Computed values

Calculations on CdHg<sub>7</sub>Te<sub>8</sub> (cadmium mercury telluride) (R3m) with r2SCAN meta-GGA yield an E<sub>form</sub> of -0.24 eV atom⁻¹. With r2SCAN meta-GGA, we obtain for K<sub>4</sub>Cd<sub>4</sub>As<sub>2</sub>BiSb (I4mm) (-3.6% (110) biaxial strain, out-of-plane dimension fixed) a strain energy per atom of 18.18 meV per atom and an average of the two in-plane principal stresses (tension taken as positive) of -2.967 GPa. With DFT-LDA, we obtain for Ca<sub>2</sub>IrBiO<sub>6</sub> (calcium iridium bismuth oxide) (P-1) (at the lattice parameters of Sr<sub>2</sub>IrBiO<sub>6</sub>) a DOS near E<sub>F</sub> (about ±0.2 eV) of 0.672 states/eV per atom and a highest spin moment of any atom of 0.000 Bohr magnetons. With r2SCAN meta-GGA, we obtain for RbAlSe<sub>2</sub>O<sub>8</sub> (P-3m1) a mean atomic volume of 15.9 Å3/atom. With HSE06 hybrid DFT, we obtain for TiNiSi<sub>4</sub> (titanium nickel silicide) (F222) an E<sub>form</sub> of -0.16 eV atom⁻¹. Calculations on RbF<sub>5</sub> (rubidium fluoride) (I4<sub>1</sub>/amd) with PET-MAD-S 1.6 (machine-learned potential) (remark: doubtful: it relaxed to a cell whose proportions differ from the given one's by over 8%) yield a mean atomic volume of 17.6 Å3/atom. With r2SCAN meta-GGA, we obtain for Ta3WTi2C6 (P-3m1) a cell parameter a of 3.117 Å, a c-axis lattice parameter of 15.23 Å, a D<sub>calc</sub> of 11.59 g/cm3, an average nearest-neighbour interatomic distance of 2.194 Å, a minimum first-shell distance around Ti of 2.189 Å and a maximum first-shell bond length around titanium of 2.200 Å. Calculations on ilmenite CdSnO<sub>3</sub> (under uniaxial strain of +2.4% in the [1-100] direction, other dimensions fixed) with HSE06 hybrid DFT (remark: doubtful) yield an orientationally averaged effective hole mass (harmonic average) of 2.525 mₑ. With PET-OMat-S (machine-learned potential), we obtain for CsZn2I5 (C2) a compression modulus of 5 GPa. Calculations on V<sub>7</sub>Sn intermetallic (I4/mmm) with r2SCAN meta-GGA (remark: without LO-TO splitting) yield an ω<sub>max</sub>(Γ) of 301 1/cm. Calculations on C16H11N3 (P-1) (at 3 GPa) with HSE06+D3 yield a calculated lowest direct band-gap energy E<sub>dir</sub> of 2.327 eV. With r2SCAN meta-GGA, we obtain for In<sub>2</sub>AlN<sub>2</sub>As (P3m1) ((0001) plane strained biaxially by -1%) a perpendicular strain ε<sub>⊥</sub> along the (0001) normal of 0.788 %. Calculations on HfV<sub>2</sub>Se<sub>6</sub> (hafnium vanadium selenide) (C2/m) with r2SCAN+rVV10 yield a total magnetic moment per atom of 0.25 Bohr magnetons per atom. Calculations on Zn<sub>3</sub>HgSSe<sub>3</sub> (Pm) with HSE06 hybrid DFT yield an average Zn-site bond length (4 nearest neighbors) of 2.457 Å. Calculations on Hg<sub>2</sub>Zn<sub>6</sub>S<sub>7</sub>Se (P3m1) with Stillinger-Weber (force field) yield a compression modulus of 84 GPa. Calculations on AgPdAu<sub>2</sub>In intermetallic (P3m1) with PET-OMat-S (machine-learned potential) yield a mean atomic volume of 20.1 Å3/atom.